diamond (carbon), substitutional Cr (Cr(C)), charge 0, spin 1, about Td symmetry, nucleus: C with 4 C at 1.54 to 1.56 Å, 2.96 Å from the atom with the most spin, mean of 12 alike / HSE06 / smallest-magnitude principal value of the ¹³C hyperfine tensor: 0.79 MHz / intermediate-magnitude principal value of the ¹³C hyperfine tensor: -1.54 MHz / largest-magnitude principal value of the ¹³C hyperfine tensor: -1.76 MHz / core-polarization contribution to the ¹³C isotropic hyperfine coupling constant: 0.16 MHz
4H-silicon carbide, Hg replacing Si (Hg(Si)), 4H polytype, charge +1, spin 3/2, on the hexagonal site of Si, about C3v symmetry, nucleus: C with 3 Si at 1.86 Å and 1 Hg at 2.19 Å, with the most spin, mean of 4 alike / HSE06 / smallest-magnitude principal value of the ¹³C hyperfine tensor: -2.41 MHz / intermediate-magnitude principal value of the ¹³C hyperfine tensor: -2.67 MHz / largest-magnitude principal value of the ¹³C hyperfine tensor: 35.2 MHz / core-polarization contribution to the ¹³C isotropic hyperfine coupling constant: -16.6 MHz
h-boron nitride, Be–C complex (Be(B)–C(N)), at the measured lattice, charge 0, spin 1, about C2v symmetry, nucleus: C with 2 B at 1.50 Å and 1 Be at 1.76 Å, part of the defect and with the most spin / HSE06 (remark: the ground state is unsure) / smallest-magnitude principal value of the ¹³C hyperfine tensor: -33.5 MHz / intermediate-magnitude principal value of the ¹³C hyperfine tensor: 62.1 MHz / largest-magnitude principal value of the ¹³C hyperfine tensor: 70.5 MHz / core-polarization contribution to the ¹³C isotropic hyperfine coupling constant: -74.2 MHz
alpha-aluminum oxide, C–C complex (C(Al)–C(Al)), charge +3, spin 1/2, about C1 symmetry, nucleus: C with 3 O at 1.26 to 1.31 Å, part of the defect, 2.83 Å from the atom with the most spin / HSE06 / smallest-magnitude principal value of the ¹³C hyperfine tensor: -0.96 MHz / intermediate-magnitude principal value of the ¹³C hyperfine tensor: -1.06 MHz / largest-magnitude principal value of the ¹³C hyperfine tensor: 1.40 MHz / core-polarization contribution to the ¹³C isotropic hyperfine coupling constant: -0.03 MHz
o-hafnia in Pca2_1, C–C complex (C(O)–C(O)), charge +1, spin 1/2, on the O site with 4 Hf at a mean 2.18 Å and the O site with 4 Hf at a mean 2.18 Å, about C1 symmetry, nucleus: C with 1 C at 1.31 Å and 4 Hf at 2.23 to 2.58 Å, part of the defect and with the most spin / HSE06 (remark: the electron may be partly the host's own) / smallest-magnitude principal value of the ¹³C hyperfine tensor: -21.5 MHz / intermediate-magnitude principal value of the ¹³C hyperfine tensor: -21.9 MHz / largest-magnitude principal value of the ¹³C hyperfine tensor: 62.6 MHz / core-polarization contribution to the ¹³C isotropic hyperfine coupling constant: -31.0 MHz